Calculated properties

## P63/mmc Al5C3N(0001) on C2/c CaGa4O7(20-1)
r2SCAN+rVV10 with HSE06 band edges results
valence-band edge of Al<sub>5</sub>C<sub>3</sub>N above that of CaGa<sub>4</sub>O<sub>7</sub>: 2.53 eV
conduction-band edge of Al<sub>5</sub>C<sub>3</sub>N above that of CaGa<sub>4</sub>O<sub>7</sub>: 0.346 eV